Calculated properties

Q: What does RPBE on r²SCAN geometries give for vacancy-mediated calcium diffusion in WC [P-6m2, #187] (at a W lattice site with a paired W vacancy, rich limits bounded by the pure elements or by spontaneously forming vacancies, no competing compounds included) (remark: the same calculation in r2SCAN missed its lab check; may not be converged with the cell's size; diffusion in real samples may be far faster)?
A: The activation energy of diffusion with equilibrium vacancies, W-rich is 8.85 eV and the activation energy of diffusion with equilibrium vacancies, C-rich is 8.44 eV.

Task: estimate the LAK on r²SCAN geometries result for a Zn atom (bonded to 4 O; to 3 O without the defect; 3.83 Å from the defect) at interstitial H (charge +1; as a hydroxyl; nearest metals Ga at 2.3 Å, Ga at 2.4 Å, Ga at 2.6 Å, Zn at 2.6 Å and Zn at 3.0 Å) in a-GaZnO (Ga:Zn = 2:1) (remark: such values missed their lab check; a learned potential made the glass).
Answer: zinc-67 quadrupolar coupling C_Q 35.3 MHz